DFT results

Task: estimate the DFT-PBEsol result for NiAs-type MgTe [P63/mmc] (+1% biaxial strain in the (0001) plane).
Answer: E_strained − E_unstrained 1.617 meV per atom and mean biaxial stress (tension positive) 0.991 GPa

Q: What does PET-OMat-S (machine-learned potential) give for ordered CdS0.8Se0.2 [Cm] (ε_[010] = +4.5%, uniaxial)?
A: The E_strained − E_unstrained is 7.919 meV per atom and the uniaxial stress σ (positive in tension) is 2.119 GPa.

Task: estimate the Stillinger-Weber (force field) result for Cd4ZnSTe4 [R3m] (-1.5% biaxial strain in the (11-20) plane, other dimensions held).
Answer: E_strained − E_unstrained 4.952 meV per atom and mean biaxial stress (tension positive) -1.761 GPa

Q: What does GFN1-xTB (tight binding) give for AlIn4P4Sb [Imm2] (ε_[010] = +1.5%, uniaxial)?
A: The E_strained − E_unstrained is 1.029 meV per atom and the uniaxial stress σ (positive in tension) is 0.863 GPa.

Q: What does PET-MAD-S 1.6+D3(BJ) (machine-learned potential) give for K2O5S2 [P21/m] ((001) in-plane biaxial strain of -1.5%)?
A: The E_strained − E_unstrained is 1.632 meV per atom and the mean biaxial stress (tension positive) is -1.036 GPa.

Task: estimate the AM05 result for La4O4Se3 [Amm2] ((010) in-plane biaxial strain of -1.6%).
Answer: E_strained − E_unstrained 5.168 meV per atom and mean biaxial stress (tension positive) -2.455 GPa

Task: estimate the MACE-MPA-0 (machine-learned potential) result for Cd3PbS4 [Cm] ((100) in-plane biaxial strain of +2%).
Answer: E_strained − E_unstrained 3.848 meV per atom and mean biaxial stress (tension positive) 1.074 GPa

Task: estimate the DFT-PBEsol result for H6NaRuY [F-43m] ((111) in-plane biaxial strain of -1.6%).
Answer: E_strained − E_unstrained 2.313 meV per atom and mean biaxial stress (tension positive) -2.558 GPa

Q: What does DFT-PBEsol give for Mg2CdZnTe4 [P-4m2] (+2% biaxial strain in the (110) plane)?
A: The E_strained − E_unstrained is 3.077 meV per atom and the mean biaxial stress (tension positive) is 0.777 GPa.

Task: estimate the DFT-PBEsol result for ordered Mg0.75Zn0.25O [Cmmm] ((001) in-plane biaxial strain of -1%).
Answer: E_strained − E_unstrained 2.371 meV per atom and mean biaxial stress (tension positive) -3.774 GPa

Q: What does r²SCAN+SOC give for AlAs3Ga2InSb [Amm2] ((001) in-plane biaxial strain of +4.5%)?
A: The E_strained − E_unstrained is 28.77 meV per atom and the mean biaxial stress (tension positive) is 3.768 GPa.

Task: estimate the PET-OMat-S (machine-learned potential) result for Al2GaN3 [P3m1] ((0001) in-plane biaxial strain of +1%).
Answer: E_strained − E_unstrained 3.026 meV per atom and mean biaxial stress (tension positive) 4.329 GPa

Task: estimate the SevenNet-l3i5+D3(BJ) (machine-learned potential) result for Hg2Mg2Se3Te [P3m1] ((0001) in-plane biaxial strain of -1%).
Answer: E_strained − E_unstrained 1.321 meV per atom and mean biaxial stress (tension positive) -0.724 GPa

Task: estimate the MACE-MPA-0+D3(BJ) (machine-learned potential) result for GaS [R-3m] (-1% uniaxial strain along [11-20]).
Answer: E_strained − E_unstrained 0.714 meV per atom and uniaxial stress σ (positive in tension) -1.046 GPa

Task: estimate the PET-MAD-S 1.6 (machine-learned potential) result for AuFRaSe [P4/nmm] ((110) in-plane biaxial strain of -1.5%).
Answer: E_strained − E_unstrained 1.200 meV per atom and mean biaxial stress (tension positive) -0.486 GPa

Task: estimate the SCAN+rVV10 result for gamma-N5P3 (ε = -3% along [100], all other strain components zero).
Answer: E_strained − E_unstrained 25.14 meV per atom and uniaxial stress σ (positive in tension) -29.92 GPa

Task: estimate the DFT-r2SCAN result for Ga2Na2O2SSe [Pm] ((001) in-plane biaxial strain of +1%).
Answer: E_strained − E_unstrained 1.148 meV per atom and mean biaxial stress (tension positive) 0.954 GPa

Task: estimate the DFT-r2SCAN result for Ba2La4O7S [R3m] ((0001) in-plane biaxial strain of +1.5%).
Answer: E_strained − E_unstrained 4.464 meV per atom and mean biaxial stress (tension positive) 2.167 GPa

Q: What does DFT-PBEsol give for rock-salt CsF [Fm-3m] (-0.8% uniaxial strain along [001])?
A: The E_strained − E_unstrained is 0.246 meV per atom and the uniaxial stress σ (positive in tension) is -0.371 GPa.

Q: What does DFT-r2SCAN give for BAlAs2 [Pmm2] (+3% biaxial strain in the (001) plane, other dimensions held)?
A: The E_strained − E_unstrained is 21.58 meV per atom and the mean biaxial stress (tension positive) is 6.001 GPa.

Task: estimate the PET-OMAD-S (machine-learned potential) result for ScGaN2 [Cm] (+2% uniaxial strain along [010], other dimensions held).
Answer: E_strained − E_unstrained 3.900 meV per atom and uniaxial stress σ (positive in tension) 4.962 GPa

Q: What does MACE-MPA-0 (machine-learned potential) give for ordered Si0.5Ge0.125Sn0.375 [Pmm2] ((010) in-plane biaxial strain of +1.6%)?
A: The E_strained − E_unstrained is 3.862 meV per atom and the mean biaxial stress (tension positive) is 1.466 GPa.

Q: What does SevenNet-l3i5+D3(BJ) (machine-learned potential) give for NNbO2Sr [I4cm] (ε_[110] = -0.5%, uniaxial)?
A: The E_strained − E_unstrained is 0.218 meV per atom and the uniaxial stress σ (positive in tension) is -1.035 GPa.

Task: estimate the DFT-r2SCAN result for AlGaN3Sc [P3m1] ((0001) in-plane biaxial strain of +1.5%).
Answer: E_strained − E_unstrained 7.613 meV per atom and mean biaxial stress (tension positive) 8.356 GPa

Task: estimate the DFT-PBEsol result for SZn [R3m] ((0001) in-plane biaxial strain of +3%).
Answer: E_strained − E_unstrained 16.27 meV per atom and mean biaxial stress (tension positive) 4.347 GPa

Q: What does DFT-r2SCAN give for Be4Te3Se [Amm2] (+3% biaxial strain in the (010) plane, other dimensions held)?
A: The E_strained − E_unstrained is 16.37 meV per atom and the mean biaxial stress (tension positive) is 3.693 GPa.

Task: estimate the DFT (LDA) result for B2MgS3Se [Cm] ((100) in-plane biaxial strain of +2.25%).
Answer: E_strained − E_unstrained 6.095 meV per atom and mean biaxial stress (tension positive) 2.599 GPa

Q: What does GFN1-xTB (tight binding) give for ordered Si0.5Ge0.5 [P3m1] ((0001) in-plane biaxial strain of +1.5%)?
A: The E_strained − E_unstrained is 5.023 meV per atom and the mean biaxial stress (tension positive) is 2.255 GPa.

Task: estimate the DFT-PBEsol result for Ag2Cl6InNa [R3] ((0001) in-plane biaxial strain of -4.5%).
Answer: E_strained − E_unstrained 13.39 meV per atom and mean biaxial stress (tension positive) -1.936 GPa

Task: estimate the r²SCAN+D4 result for zinc-blende CdTe [F-43m] (+4.5% uniaxial strain along [110], other dimensions held).
Answer: E_strained − E_unstrained 13.43 meV per atom and uniaxial stress σ (positive in tension) 2.666 GPa

Q: What does SevenNet-l3i5 (machine-learned potential) give for ordered Sc0.5In0.5N [P-4m2] (ε_[001] = +1.5%, uniaxial)?
A: The E_strained − E_unstrained is 0.793 meV per atom and the uniaxial stress σ (positive in tension) is 1.133 GPa.

Q: What does SevenNet-0 (machine-learned potential) give for In5NP4 [R3m] (ε = +3% along [0001], all other strain components zero)?
A: The E_strained − E_unstrained is 6.650 meV per atom and the uniaxial stress σ (positive in tension) is 2.852 GPa.